Calculated properties

r²SCAN gives Cs2HgClBr3 (Immm) (+1% biaxial strain in the (100) plane, other dimensions held) a mean distance to the nearest neighbour of 3.018 Å, a shortest distance from Cl to its first shell of neighbours of 2.762 Å and a longest distance from Cl to its first shell of neighbours of 2.762 Å.
r²SCAN predicts that SnInNb (Cmcm, no. 63) (on the lattice of ZrInSn) has a mean distance to the nearest neighbour of 2.980 Å and a mean distance from the Nb site to its 12 nearest neighbours of 3.223 Å.
r²SCAN predicts that RbNaCdF6 (P312) (+1.5% shear strain between [11-20] and [0001]) has a mean distance to the nearest neighbour of 2.159 Å and a longest distance from F to its first shell of neighbours of 2.287 Å.
r²SCAN predicts that chalcopyrite ZnSiP2 (I-42d, no. 122) (-3% uniaxial strain along [110], other dimensions held) has a mean distance to the nearest neighbour of 2.254 Å, a shortest distance from P to its first shell of neighbours of 2.231 Å and a longest distance from P to its first shell of neighbours of 2.343 Å.
r²SCAN predicts that SrZrSeO6 (P312) (on the lattice of SrZrTeO6) has a mean distance to the nearest neighbour of 1.953 Å and a mean distance from the Se site to its 6 nearest neighbours of 1.832 Å.
PBEsol gives Lu3TaO7 (C2221) (on the lattice of La3TaO7) a mean distance to the nearest neighbour of 2.108 Å and a mean distance from the Lu site to its first shell of neighbours of 2.517 Å.
r²SCAN gives RuTi3 (Immm, no. 71) (on the lattice of Zr3Ru) a mean distance to the nearest neighbour of 2.748 Å and a mean distance from the Ti site to its first shell of neighbours of 3.133 Å.
PBEsol predicts that Al3Cu4Hf (P4/mmm, no. 123) (on the lattice of HfIr4Al3) has a mean distance to the nearest neighbour of 2.626 Å and a mean distance from the Cu site to its 13 nearest neighbours of 2.782 Å.
r²SCAN gives Cd2Zn3Se5 (R3m) (on the lattice of Cd2Zn3S5) a mean distance to the nearest neighbour of 2.395 Å and a mean distance from the Se site to its 4 nearest neighbours of 2.424 Å.
r²SCAN gives AuBa2P (Fm-3m, no. 225) (+1.5% biaxial strain in the (111) plane, other dimensions held) a mean distance to the nearest neighbour of 3.411 Å, a shortest distance from Ba to its first shell of neighbours of 3.410 Å and a longest distance from Ba to its first shell of neighbours of 3.459 Å.
PBEsol predicts that Ga5HfTi2 (I4mm, no. 107) (on the lattice of Sc2HfGa5) has a mean distance to the nearest neighbour of 2.745 Å and a mean distance from the Ti site to its 14 nearest neighbours of 3.046 Å.
r²SCAN predicts that TaW2MoCo2 (Fmm2) (on the lattice of TaNb2MoCo2) has a mean distance to the nearest neighbour of 2.541 Å and a mean distance from the W site to its 15 nearest neighbours of 2.948 Å.